Calculated properties

formula, symmetry, case, theory, remark, result, measured
Ge2BiSb3Te8, R3m, biaxially strained by +0.5% in the (0001) plane, DFT-PBE, -, density of states within about 0.4 eV of the Fermi energy 0.417 states/eV per atom; strain energy per atom 0.336 meV per atom; average in-plane stress (tensile positive) 0.321 GPa, -
RuCo2NiSi8, R3m, biaxially strained by -2% in the (10-10) plane, LAK, -, density of states within about 0.4 eV of the Fermi energy 0.300 states/eV per atom, -
TaNbN2, Pm, +1% uniaxial strain along [100], DFT-r2SCAN, -, density of states within about 0.4 eV of the Fermi energy 0.119 states/eV per atom; strain energy per atom 1.484 meV per atom; uniaxial stress σ (positive in tension) 4.341 GPa, -
TiTaNb5N7, I4mm, 4 GPa, PW91, -, density of states within about 0.4 eV of the Fermi energy 0.444 states/eV per atom, -
HfZr2VSe8, R3m, 4 GPa, optB86b-vdW, "doubtful: the average over energy may be far from the value at the Fermi level itself, and can even change the other way", density of states within about 0.4 eV of the Fermi energy 0.425 states/eV per atom, -
Mn2AsCl, P4mm, -, RPBE, doubtful, density of states within about 0.4 eV of the Fermi energy 0.283 states/eV per atom, -
TaSi7C8, R3m, "ε_[0001] = +2.4%, uniaxial", GFN1-xTB (tight binding), "doubtful: the average over energy may be far from the value at the Fermi level itself, and can even change the other way", density of states within about 0.4 eV of the Fermi energy 0.159 states/eV per atom, -
TaNb3Te8, P3m1, -, DFT-PBE, -, density of states within about 0.4 eV of the Fermi energy 0.695 states/eV per atom, -
ZrVTa2Ti2C6, P3m1, -, DFT-PBEsol, -, density of states within about 0.4 eV of the Fermi energy 0.312 states/eV per atom, -
CoNiSn4, P4/nmm, -, DFT-PBE, -, density of states within about 0.4 eV of the Fermi energy 0.498 states/eV per atom, -
Ti8Al4CN3, P2/m, biaxially strained by +2% in the (001) plane, DFT-PBEsol, "doubtful: the average over energy may be far from the value at the Fermi level itself, and can even change the other way", density of states within about 0.4 eV of the Fermi energy 0.449 states/eV per atom, -
PdMn, P4/mmm, -, DFT-PBE, -, density of states within about 0.4 eV of the Fermi energy 0.504 states/eV per atom; largest on-site spin moment 3.669 μ_B, "PdMn (CuAuI type, P4/mmm): ordered moment 4.4 μB (for Mn, 298 K, neutron diffraction)"
NbSTe, P-6m2, P-6m2 atomic arrangement with 5% mixed pairs, rev-vdW-DF2, doubtful, density of states within about 0.4 eV of the Fermi energy 0.765 states/eV per atom, -
Hf3CN2, C2/m, -3% biaxial strain in the (001) plane, DFT-PBEsol, -, density of states within about 0.4 eV of the Fermi energy 0.238 states/eV per atom; strain energy per atom 46.88 meV per atom; average in-plane stress (tensile positive) -22.70 GPa, -
La3RuAl2O9, P4/mmm, -, vdW-DF, -, density of states within about 0.4 eV of the Fermi energy 0.187 states/eV per atom, -
Si6CGe5, P3m1, 2 GPa, GFN1-xTB (tight binding), -, density of states within about 0.4 eV of the Fermi energy 0.095 states/eV per atom, -
Cs4PF, Pmn2_1, biaxially strained by +1.5% in the (001) plane, DFT (LDA), -, density of states within about 0.4 eV of the Fermi energy 0.352 states/eV per atom, -
VWO5, Pmm2, -, DFT-PBE, -, density of states within about 0.4 eV of the Fermi energy 0.243 states/eV per atom; spin polarization near the Fermi level 22.43 %; largest on-site spin moment 0.567 μ_B, -
RuCo2Ni2Si10, I4mm, biaxially strained by -0.75% in the (001) plane, DFT-PBEsol, -, density of states within about 0.4 eV of the Fermi energy 0.286 states/eV per atom; strain energy per atom 0.814 meV per atom; average in-plane stress (tensile positive) -1.358 GPa, -
Cu3Fe3SSe5, P3m1, "+3% biaxial strain parallel to (0001), zero out-of-plane strain", rev-vdW-DF2, -, density of states within about 0.4 eV of the Fermi energy 0.768 states/eV per atom; spin polarization near the Fermi level -23.59 %; largest on-site spin moment 3.189 μ_B; strain energy per atom 16.03 meV per atom; average in-plane stress (tensile positive) 4.320 GPa, -
Sr3Ru2O5Br2, I4/mmm, biaxially strained by +3% in the (001) plane, DFT-PBE, -, density of states within about 0.4 eV of the Fermi energy 0.648 states/eV per atom, -
antiperovskite Fe3GaN, -, ferromagnetic (111) planes stacked antiferromagnetically, DFT-PBE, "doubtful: the average over energy may be far from the value at the Fermi level itself, and can even change the other way", density of states within about 0.4 eV of the Fermi energy 0.999 states/eV per atom, -
Rh5Ga2As, Pbam, biaxially strained by +0.5% in the (100) plane, DFT-PBEsol, -, density of states within about 0.4 eV of the Fermi energy 0.541 states/eV per atom; strain energy per atom 0.587 meV per atom; average in-plane stress (tensile positive) 1.502 GPa, -
LiTiWO5, Amm2, +1.5% uniaxial strain along [001], DFT-PBEsol, doubtful, density of states within about 0.4 eV of the Fermi energy 0.295 states/eV per atom, -